DFT results

CsIn2Br3 (Cmcm, No. 63) | r²SCAN+rVV10 | computed band gap 2.02 eV
FeGa2S4 (P-3m1, No. 164) | r²SCAN+rVV10 | exfoliation energy 16.6 meV/Å² | exfoliation energy without the dispersion term 2.71 meV/Å²
InGeTe3 (R-3, No. 148), (0001) surface | band alignment in G0W0 (on r²SCAN's bands) | ionisation energy by G0W0 6.10 eV | electron affinity by G0W0 at the most stable face 4.87 eV
ZnGa4Sb4Te (R3m, No. 160) | r²SCAN | density 5.52 g/cm³ | energy above competing phases 13 meV/atom | cohesive energy 2.81 eV/atom
beta-ZrMo2O8, (001) surface | r²SCAN+rVV10 (remark: about 0.8 eV more on a face of like energy) | semilocal electron affinity 5.08 eV | semilocal ionisation energy 8.41 eV
Na5H13C4P2O16 (C2/c, No. 15) | r²SCAN | bulk modulus 36 GPa
chalcopyrite MgGeSb2, Ga on the Ge site | a hydrogen-like model (on r²SCAN+rVV10's band mass) (remark: a hydrogen-like estimate) | defect's acceptor level, above the valence-band top 0.02 eV | defect's deepest level, from the nearer band edge 0.02 eV
Rb2(SH)Br (P2_1/m, No. 11) | r²SCAN+rVV10 | formation energy -1.34 eV/atom
Cs6OCl4 (R-3c, No. 167) | r²SCAN | density 3.69 g/cm³ | energy above competing phases -11 meV/atom | cohesive energy 3.06 eV/atom
ZrPtSi (Pnma, No. 62) | r²SCAN, quasi-harmonic to first order | mean linear thermal expansion at 300 K by r2SCAN 8.1 10⁻⁶/K | mean linear thermal expansion from 300 to 1000 K by r2SCAN 8.7 10⁻⁶/K | mean Grüneisen parameter at 300 K by r2SCAN 2.04 | thermal pressure coefficient at 300 K by r2SCAN 4.70 MPa/K
V2B2O5 (P-1) | r²SCAN+U | volume 10.1 Å³/atom
CaCd11Zn4S16 (I-42m, No. 121) | r²SCANh | magnetic moment 0.00 μB/atom
Ag2Ga2TeS3 (C2) | the study of doping limits (r²SCAN+rVV10, against HSE06's band edges) | n-type doping limit below the conduction-band bottom 0.67 eV | p-type doping limit above the valence-band top 0.23 eV | higher doping limit 0.67 eV
Cs2NbSeBr5 (I4mm, No. 107) | HSE | computed least direct gap 2.25 eV | computed band gap with spin-orbit coupling 2.11 eV
h-BN (P63/mmc), Cd on B's site | the study of a defect (r²SCAN+rVV10, against HSE06's band edges, with one trapped carrier's self-interaction removed) | defect's formation energy in mid-gap, under the growth that favours it 6.59 eV
CeTh2B6C3 (R-3m) | r²SCAN | formation energy -0.59 eV/atom
Ag3Hg2In3Te8 (P-4, No. 81), F interstitial | the study of a defect (r²SCAN+rVV10, against HSE06's band edges) | defect's formation energy in mid-gap, under the growth that favours it 0.68 eV | interstitial's formation energy in mid-gap, from its element -2.70 eV
UPt2Ga (P6_3/mmc, No. 194) | r²SCAN | formation energy -0.89 eV/atom
Sc4SiS2 (Cmcm, No. 63) | r²SCAN | density 3.35 g/cm³ | energy above competing phases 35 meV/atom | cohesive energy 5.30 eV/atom | states at Fermi level 0.66 per eV per atom
Cs3Ag2F6 (C2/c, No. 15) | HSE06+D3 (remark: the magnetic order is undecided) | magnetic moment 0.09 μB/atom
SmMgPd (P-62m, No. 189), (0001) surface | the study of adsorption in the RPA (on RPBE's orbitals and structures) | energy of H on one atom less that at its best other site, in the RPA 0.68 eV
Sc6FeTe2 (P-62m, No. 189) | r²SCAN | shear modulus 42 GPa | Young's modulus 106 GPa
RaCo2V2O8 (I4_1/acd, No. 142) | r²SCAN+U | formation energy -2.30 eV/atom
Zr5CuSb3 (P63/mcm), (10-10) surface | r²SCAN (remark: on (10−10), with the saddle 0.25 eV below the gas) | barrier to splitting gaseous H2 in r2SCAN 0 eV